Computed values

When the band of the O-H stretch of OH bonded to Sn (3 modes per cell) at the reacting site before the step Sn-O-H* + HfCl4 → Sn-O-HfCl3* + HCl (earlier: SnCl4 binds at O-H and loses Cl as HCl, then H2O replaces the grafted group's Cl with OH, releasing HCl (three times)) on α-cristobalite SiO$_2$(101) with a single-silanol density of 4.9 nm⁻² (cell area 1.6 nm²) is calculated with rev-vdW-DF2 (remark: such values missed their lab check in r2SCAN+rVV10), the harmonic wavenumber (intensity-weighted mean) is 3652 cm-1.